Computed values

Task: estimate the r2SCAN on r2SCAN+rVV10 geometries result for the reaction Al-O + NH3 → Al-NH2 + H-O of one molecule with one Al-O bond in HfAl2O5 glass (local geometry of one bond selected for a low transition state: length 1.8 Å, Al–O–Al angles involving it 120° and 131°, 4 O nearest neighbours at the attacked Al, 3 Al at the leaving O) (remark: barely checked against measurements; a learned potential made the glass; other bonds change too; probably about 0.2 eV too low, to judge by coupled cluster on molecules; the search is unsure in glasses with a metal; includes the molecule's move from another atom, where it may react more easily).
Answer: Ea (from the molecule's lowest state next to the bond) 0.32 eV